DFT results

Crystal, Space group, System, observed, Method, Remark, Result
ZnAg₂Pd₂, #139, -, -, DFT (PBEsol), -, electronic DOS in a window of about ±0.2 eV centered on the Fermi energy 0.244 states/eV per atom
CdI2-type silicon(IV) sulfide, -, +1% strain applied along the [112̄0] axis, -, r²SCAN0, -, calculated Eg^dir 3.842 eV
R-niobia, -, -3% strain applied along the [001] axis, "unstrained Nb2O5 (N, C2/m): highest zone-centre phonon 995 cm⁻¹ (298 K)", HSE06 hybrid DFT, without LO-TO splitting, ω_max(Γ) 830 1/cm
GeSe, R-3m, -, -, r²SCAN+rVV10, -, lowest optical phonon frequency at Γ (imaginary shown as negative) 69.24 1/cm
AuTi₅, #65, -, -, PET-MAD-S 1.6 (machine-learned potential), -, "Voigt–Reuss–Hill shear modulus 30.92 GPa; modulus of elasticity (Hill average) 84.96 GPa; ν (Hill average) 0.374; vL (polycrystal) 4.649 km/s; speed of sound (shear waves, polycrystal) 2.085 km/s; Debye temperature from elastic constants 272.4 K"
gallium orthoarsenate, #65, with the lattice vectors of AlAsO₄, -, mBJ, -, calculated Eg^dir 3.528 eV
BaPdSe, Cmcm, -, -, r2SCAN meta-GGA, -, a-axis length 4.529 angstrom; b-axis lattice constant 7.841 angstrom; cell length c 8.691 angstrom; density ρ 6.946 g/cm3; mean nearest-neighbour (NN) spacing 2.875 angstrom; mean Se–neighbor distance (3 nearest neighbors) 2.614 angstrom
Co₂NbTaSi₂, #115, -, -, DFT (PBEsol), -, lowest optical phonon frequency at Γ (imaginary shown as negative) 149.2 1/cm
Al₃Ga₂P₃As₂, #160, -, -, TASK, -, me* 0.37 m_e
Sc₂O, #164, -, -, MS-PBEl, -, electronic DOS in a window of about ±0.2 eV centered on the Fermi energy 0.941 states/eV per atom; avg. Fermi velocity vF 2.721 10⁵ m/s
SnZnSc₂O₆, #146, +1% strain applied along the [0001] axis, -, rigid-ion Morse (force field), -, atomic volume 11.6 Å³ per atom
Ga₂Ru₃Ta, #123, -, -, DFT (PBEsol), doubtful, electronic DOS in a window of about ±0.2 eV centered on the Fermi energy 0.355 states/eV per atom
SnSrTeO₆, #149, -, -, mBJ, doubtful, hole eff. mass (directional harmonic avg.) 6.121 m_e
TiCs₂Se₃, #63, -2% (010) biaxial strain, -, RS-DDH, -, calculated Eg^dir 2.039 eV
CdBeO₂, #122, under an applied pressure of 6 GPa, -, r2SCAN meta-GGA, -, calculated Eg^dir 2.116 eV
gray arsenic, #166, -2% strain applied along the [112̄0] axis, -, r²SCAN+D3(BJ), -, electronic DOS in a window of about ±0.2 eV centered on the Fermi energy 0.092 states/eV per atom; strain-induced change in total energy 2.467 meV atom⁻¹; applied uniaxial stress (σ > 0 for tension) -1.763 GPa